DFT results

- Cu (Fm-3m, #225), free-standing [110] NW (diameter 0.76 nm), 10 atoms per period: RPBE on rescaled r²SCAN geometries (remark: not checked against measurements) excess energy with respect to bulk at 0 K 0.518 eV atom⁻¹, excess energy per unit nominal surface area at 0 K 1.30 J/m2
- pristine CoSi2(111) terminated by a complete Si–Co–Si triple layer, N atom (bonded to 2 C and Si, and to Si of the surface; one of 2 alike) of intact adsorbed SiH2(NEt2)2, at a coverage of 0.91/nm²: r²SCAN on r²SCAN+rVV10 geometries (remark: partly dissociated, with a bond stretched by over 18%; at best metastable, as a reacted form is lower) ground-state q_Bader(N) -1.57 e, final-state Bader charge of N, including the core-hole charge -1.36 e, extra electrons in the adsorbate's Bader volumes with the core hole relative to the ground state (overestimate of charge transfer) 0.51
- chlorinated m-HfO2(-111), Cl areal density 9.2 × 10¹⁴ cm⁻², reaction Hf* + Cl* + Hacac(g) → Hf(acac)* + HCl(g) at a top Hf atom (originally bonded to 4 O and 3 Cl), 1.31 nm² surface cell: RPBE//r²SCAN+rVV10 (remark: not checked against measurements; includes the strain of a crowded layer; may include a rearrangement of the surface) ligand uptake energy (negative = exothermic) -2.61 eV
- TiN(111) with a full monolayer of O at the next-layer N lattice sites and 1/3 ML H bonded to O, reaction O-H* + Ru(tmm)(CO)3 → O-Ru(CO)3(tmm·H)* (Ru(tmm)(CO)3 = tricarbonyl(trimethylenemethane)ruthenium) at a full inhibitor layer of trimethoxy(propyl)silane (bound by Si(nPr)(OMe)3 + H* → SiC5H13O2* + CH4O; 1.8 per nm²), supercell area 1.62 nm², p_gas = 10 Pa: transition-state theory on r²SCAN+rVV10 (remark: not checked against measurements; from a constrained structure, not a true saddle; the product can fall back, so it assumes a further step that takes 1 s; with estimated vibrations) log10(net TOF / s⁻¹) at 150 °C, without competing reactions -22.7, log10(net TOF / s⁻¹) at 250 °C, without competing reactions -21.0, log10(net TOF / s⁻¹) at 350 °C, without competing reactions -19.8
- N interstitial in an electrode/dielectric/electrode stack of (010)-oriented monoclinic HfO2 between Pt(111), 1.2 angstrom from the electrode's outer atomic plane at interface no. 1, 9.4×10¹³ per square centimetre: LAK (remark: one site in one model; run without spin) electron transfer to the electrode from the defect (QTAIM/Bader), number of electrons -0.94, Bader charge on N -1.09 e
- TaN with an amorphous structure, melt-quench model: LDA on PBEsol geometries (remark: a learned potential made the glass) electronic density of states at the Fermi energy 0.34 states/(eV atom), energy above the P-6m2 crystal 0.516 eV/atom
- the gas-phase ion-pair formation e⁻ + AlMe(NH2) → AlMe⁺ + NH2⁻ + e⁻: ωB97M-V//ωB97X-D3(BJ) (remark: not checked against measurements) thermochemical reaction threshold ΔE(0 K) 9.91 eV
- sinoite (Si2ON2), Sn at the Si position: r²SCAN with HSE06 band edges ZPL energy for hole capture by the -2 charge state 4.47 eV, relaxation energy for hole capture in charge state -2 1.88 eV, average phonon energy for hole capture in charge state -2 47 meV, lower-bound estimate of the Huang–Rhys parameter S for hole trapping in charge state -2 40.3, classical nonradiative hole-trapping barrier (defect charge -2 before capture) 0.89 eV, photoluminescence linewidth at 300 K for recombination of a valence-band hole with the defect in charge state -2 0.82 eV
- gaseous NbF5(AsH3)⁻, doublet, anion of: (arsine)pentafluoroniobium: ωB97X-D3(BJ) maximum F–Nb–F valence angle 178 °
- a-In–Ga–Zn–O with cation ratio In:Ga:Zn = 2:1:2, O atom (bonded to 1 In and 2 Zn; to 2 In and 2 Zn without the defect; 3.64 Å from the defect) at interstitial H (charge +1; as a hydroxyl; nearest metals In at 2.6 Å, In at 2.7 Å, Zn at 2.7 Å, Zn at 2.8 Å and Zn at 3.0 Å): LAK on r²SCAN geometries (remark: such values missed their lab check; a learned potential made the glass; the sign means little, as η is near 1) ¹⁷O quadrupolar coupling constant C_Q -4.30 MHz
- rock-salt MgO, migration of the Cu interstitial, path: the lowest for long-range travel, charge +1: HSE06 (remark: not checked against measurements) diffusion energy barrier 0.27 eV, migration volume (positive if pressure raises the barrier) 1.2 Å³, rate of change of the diffusion barrier with equibiaxial tensile strain in the (001) plane, lowest value over orientations -230 meV/%, highest slope of migration energy vs. tensile biaxial strain in the (001) plane among hop orientations 90 meV/%, lowest (signed) strain coefficient of the migration energy among orientations, under uniaxial tension along [110] -155 meV/%, maximum strain derivative of the migration barrier over orientations, uniaxial stress along [110] (tensile strain positive) 43 meV/%
- P-4m2 Si3Ge with 2.5×10²⁰ As atoms/cm³ occupying 0.694% of the Si positions, ordered alloy, periodic array of neutral dopants, site beside 2 Si and 2 Ge, at the undoped r2SCAN lattice, site symmetry mm2, no spin-orbit coupling: LAK on r²SCAN geometries (remark: the same calculation in HSE06 missed its lab check; another form is close in energy, and other methods may prefer it; the sampled k-points may miss some valleys) optical mass of the pristine host at the same free-electron density with compensating jellium 0.450 m_e, bare free-carrier plasmon energy of the impurity-free host with the same number of added electrons in jellium 0.877 eV
- β-Si3N4(0001) with 6.0 Si-H and 6.0 NH per nm², band of the Si-H stretch of SiH bonded to three N (9 modes per cell), cell area 1.5 nm²: r²SCAN+rVV10 (remark: such values missed their lab check in r2SCAN+rVV10) mean harmonic wavenumber weighted by IR intensity 2218 1/cm, anharmonic wavenumber ν̃_anh (Morse approximation) 2138 1/cm, harmonic frequency of the deuterated isotopologue (D replacing H) 1595 1/cm
- the reaction BHCl* → BH* + Cl* on Co(0001): harmonic transition-state theory on optB88-vdW//rev-vdW-DF2 (remark: the same calculation in rev-vdW-DF2 missed its lab check on barriers) 200 °C forward rate constant, log10(k/s⁻¹) 7.8, 300 °C forward rate constant, log10(k/s⁻¹) 8.6, 400 °C forward rate constant, log10(k/s⁻¹) 9.2, log10 of the site-normalized backward rate constant in s⁻¹ at unit coverages, 300 °C 6.2
- reaction MoH2Cp2* → MoH2(Cp)* + (Cp)* on Si-terminated tetragonal MoSi2(112): RPBE//rev-vdW-DF2 (remark: this method puts whole depositions too far uphill; the surface itself rearranges) ΔE of reaction with adsorbates at infinite separation -1.10 eV
- free-standing HfO2 slab (parent phase: monoclinic P21/c, orientation: (-111), cation layers: 6), bare slab, 2 Al_Hf + 1 V_O per 44 Å² cell, Al in the middle layers: r²SCAN+rVV10 (remark: not checked against measurements) energy to dissolve Al from α-alumina, with the displaced host cations forming monoclinic HfO2 1.618 eV per Al, absolute difference in vacuum-level step between the doped and undoped films 0.06 eV
- B4 ZnO, Si–vacancy complex (Si_Zn–V_Zn), charge +2, spin 1, about Cs symmetry, nucleus: Si with 4 O at 1.62 to 1.68 Å, part of the defect, 4.85 Å from the atom with the most spin: DD-PBE0 on HSE06 geometries (remark: the isotropic part lacks core polarization) A_iso(²⁹Si) 0.10 MHz, b(²⁹Si) (A∥ = a + 2b) -0.10 MHz
- tetragonal P42/nmc HfO2 with N occupying 3.12% of anion sites and compensating V_O on 1.56% of O sites, sharing the in-plane lattice of the polar phase's (111) film at -2% biaxial strain, in the orientation where its own energy is lowest, Hf32O61N2 computational cell: r²SCAN+rVV10 (remark: the tetragonal cell is distorted, and is tetragonal only on average) volume per cation 33.14 Å³, (σxx + σyy)/2 with z along the plane normal, tensile positive -0.9 GPa
- diamond cubic Si, H interstitial, q = -1: HSE06 (partly with r²SCAN force constants) + T-matrix (remark: not checked against measurements; from a small supercell, whose images affect the defect strongly) frequency of resonant phonon scattering 3.3 THz
- h-BN (P63/mmc, #194), Na interstitial: HSE06 (remark: a lower state may be missing; a further charge may be stable; this method missed its lab check) most positive stable charge 1 e, minimum stable charge state 0.00 e
- electron-attachment-induced cleavage of vapor-phase SnOI2 into neutral SnOI and the atomic iodine anion: PBE0-D3(BJ)//ωB97X-D3(BJ) (remark: not checked against measurements) thermochemical reaction threshold ΔE(0 K) -1.17 eV
- single gas-phase pair of neutral O and Mg atoms, positive sign corresponds to δ+ on Mg, lowest electronic state obtained: scalar-relativistic r²SCAN μ(R = 0.07 Å) 4.14 D, μ(R = 0.1 Å) 3.59 D, μ(R = 0.125 Å) 2.06 D, μ(R = 0.15 Å) -0.68 D, μ(R = 0.2 Å) -1.13 D, μ(R = 0.25 Å) -0.82 D
- the gas-phase dissociation MoO2(OiPr)⁺ → MoO(OiPr)⁺ + O: ωB97M-V//ωB97X-D3(BJ) (remark: not checked against measurements) ΔE_diss(0 K) 5.15 eV
- single gas-phase pair of neutral F and Y atoms, lowest electronic state found, classical scattering, repulsive part of the potential, vs. center-of-mass energy: scalar-relativistic LDA (remark: not checked against measurements) transport cross section at 100 eV 2.70 Å², transport cross section at 300 eV 1.66 Å², transport cross section at 1000 eV 0.830 Å², transport cross section at 3000 eV 0.373 Å²
- ZrB2 (P6/mmm): r2SCAN heat of formation -1.07 eV atom⁻¹ [measured: formation enthalpy = -308.78 kJ/mol]
- one layer of pseudomorphic Cu on Ta(110): r²SCAN+rVV10 (remark: the added element's arrangement is assumed) Ed − EF (outermost-layer Cu atoms) -2.91 eV
- single Ru atom on free-standing monolayer 1H-WS2 with one S of the top layer substituted by O, at the saddle point for penetration through the sheet: r²SCAN+rVV10 deformation energy of the sheet 7.94 eV
- ZB GaAs, P at the Ga position, charge +1, spin 1/2, about C3v symmetry, nucleus: P with 4 As at 2.42 to 2.46 Å, part of the defect, 2.46 Å from the atom with the most spin: DD-PBE0 on HSE06 geometries net spin within the atom's Voronoi cell 0.099 electrons
- gas-phase dissociative ionization e⁻ + GaMe2Ph → GaMePh⁺ + CH3 + 2 e⁻: r²SCAN-D4//ωB97X-D3(BJ) (remark: not checked against measurements) thermochemical reaction threshold ΔE(0 K) 8.91 eV
- ferroelectric LiNbO3 (R3c, #161), As interstitial, each chemical potential set to the energy per atom of the pure element: HSE06 (remark: a lower state may be missing; the guest may have taken a host atom's site; not checked against measurements) formation energy in the +3 charge state with the Fermi level at the valence band maximum -7.47 eV
- α-quartz SiO2 (P3221, #154), C–Cu complex (C_O–Cu_i), charge -1, atom: O with 1 Si at 1.57 Å and 1 Cu at 1.79 Å, 1.8 Å from the defect: r²SCAN ΔSCF (remark: such values missed their lab check) O 1s core-level shift relative to the perfect crystal -3.03 eV, initial-state contribution to the O 1s core-level shift relative to the perfect crystal -2.42 eV, screening contribution to the O 1s binding-energy shift with respect to the pristine crystal -0.61 eV
- amorphous In-Ga-Zn oxide (In:Ga:Zn = 1:3:2), Zn atom (bonded to 5 O; to 6 O without the defect; 3.64 Å from the defect) at interstitial H (charge -1; as a hydroxyl; nearest metals Zn at 2.3 Å, Ga at 2.4 Å, Ga at 2.4 Å, In at 2.8 Å and In at 3.2 Å): r2SCAN (remark: not checked against measurements; a learned potential made the glass; metals trap two of the electrons, and in HSE06 such forms are almost never as stable as charge +1; includes a lasting rearrangement of the glass; without the cell's charged background, about 0.2 eV higher per unit of positive charge; with the core hole its sign may differ) Zn 1s BE shift (initial state only) vs. mean Zn BE of the defect-free film -0.04 eV, ΔEB(Zn 1s, initial state) with respect to the same site in the defect-free cell 0.42 eV